Relaxed structures from a DFT study of the gas-phase protolysis Ir(EtCp)(CO)2 + HI → IrI(CO)2 + EtCpH; EtCpH: 1-ethylcyclopentadiene

They can include metastable forms and fragments. Learned potentials proposed many of the starting structures.

The products' complex (9 C, 10 H, 1 I, 1 Ir and 2 O atoms, singlet), relaxed in ωB97X-D3(BJ):
23
pbc="F F F"
Ir 1.226 0.41 -0.616
C -1.735 -2.059 -0.238
H -2.202 -3.01 0.062
H -2.515 -1.424 -0.686
H -0.996 -2.263 -1.027
C -1.083 -1.378 0.963
H -1.836 -1.237 1.761
H -0.306 -2.036 1.388
C -0.471 -0.03 0.672
C 0.631 0.493 1.452
H 1.187 -0.03 2.232
C 0.887 1.82 0.986
H 1.683 2.479 1.334
C -0.062 2.069 -0.067
H -0.101 3.015 -0.611
C -1.274 1.17 0.161
H -1.999 1.566 0.9
C 2.691 1.298 -1.519
O 3.515 1.866 -2.06
C 2.064 -1.32 -0.668
O 2.49 -2.376 -0.674
I 0.005 0.029 -2.971
H -1.8 0.947 -0.776
